formula  symmetry  system  theory  result
BaTiRuO6  P-31m, no. 162  at 3 GPa  DFT-r2SCAN  density of electronic states g(E) within roughly 0.4 eV on either side of the Fermi level 0.722 states/eV per atom
InGaV2O8  P-1, no. 2  -  DFT-r2SCAN  computed lowest direct band-gap energy E_dir 2.262 eV
Zr3Pd4Sb2As2  I-42m, no. 121  -  DFT-HSE06  computed E_gap 0.67 eV
Lu2Sc6SbAs7  Imm2, no. 44  +2% uniaxial strain along [010], other dimensions held  DFT-r2SCAN  average distance from each atom to its closest neighbor 2.767 Å; minimum first-shell distance around Sb 2.826 Å; maximum first-shell Sb–neighbour separation r_max 2.910 Å
KO2I  C2/c  -  DFT-PBEsol  ⟨d⟩ from the K site to its 6 NNs 2.741 Å
AgGaSe2O8  C2/m, no. 12  +3.6% uniaxial strain along [001], other dimensions held  DFT-PBEsol  computed lowest direct band-gap energy E_dir 1.097 eV
HfH2Se2  C2/m, no. 12  -  r2SCAN+D3(BJ)  formation energy from the elements -0.92 eV/atom
Zn4PbGeO8  C2/m, no. 12  -  DFT-HSE06  computed lowest direct band-gap energy E_dir 2.277 eV; median ħω of optical transitions 10.42 eV
GaAl2P3  P3m1, no. 156  +0.8% uniaxial strain along [0001]  DFT-PBEsol  lowest zone-center optical phonon frequency (negative if imaginary) 83.80 cm-1
SrAuBi  P63/mmc  -  PET-OMat-S (machine-learned potential)  elastic stiffness coefficient c44 16.20 GPa; polycrystalline Poisson's ratio ν (Hill average) 0.292; longitudinal sound speed in the polycrystalline material 2.803 km s⁻¹; polycrystalline transverse sound velocity 1.519 km s⁻¹; Debye temperature from elastic constants 161.4 K
BaSiP2O8  C2/m, no. 12  -0.8% biaxial strain in the (001) plane  DFT-r2SCAN  conduction-band effective mass 0.54 m_e
Ti3VO8  Immm, no. 71  -  DFT-PBEsol  V/N 10.2 Å^3/atom